DFT results

With r²SCAN shifted to the HSE06 gap, we obtain for ScPuO3 (Pnma) a n(0) of 2.12, an electronic part of the relative permittivity (ε<sub>el</sub>) of 4.49, an index of refraction at 589 nm of 2.18, a static electronic birefringence of 0.033, a birefringence Δn at 589 nm of 0.046 and a V<sub>d</sub> of 19.
Calculations on C<sub>11</sub>H<sub>24</sub>N<sub>2</sub>O<sub>4</sub> (P1) with r²SCAN+rVV10 shifted to the HSE06 gap yield a n(0) of 1.58, an electronic part of the relative permittivity (ε<sub>el</sub>) of 2.48, an index of refraction at 589 nm of 1.59, a static electronic birefringence of 0.091, a birefringence Δn at 589 nm of 0.097 and a V<sub>d</sub> of 69.
Calculations on C<sub>2</sub>H<sub>8</sub>BiGeNS<sub>4</sub> (P2<sub>1</sub>) with r²SCAN shifted to the HSE06 gap + spin-orbit coupling yield a n(0) of 2.37, an electronic part of the relative permittivity (ε<sub>el</sub>) of 5.60, an index of refraction at 589 nm of 2.61, a static electronic birefringence of 0.096, a birefringence Δn at 589 nm of 0.178 and an energy at which direct absorption first reaches 1 per micrometre of 2.53 eV.
With r²SCAN+U shifted to the HSE06 gap, we obtain for NaCeP<sub>2</sub>O<sub>7</sub> (Pnma) a n(0) of 1.60, an electronic part of the relative permittivity (ε<sub>el</sub>) of 2.57, an index of refraction at 589 nm of 1.61, a static electronic birefringence of 0.013, a birefringence Δn at 589 nm of 0.013 and a V<sub>d</sub> of 85.